Simulation summary

compound	space group	method	remark	SF, summed over both spins [Å⁻²]	⟨vF⟩ [×10⁵ m/s]	N(EF) [states/(eV atom)]
Nb3B4	Immm	r2SCAN + spin-orbit coupling	not checked against measurements	28.9	7.25	0.277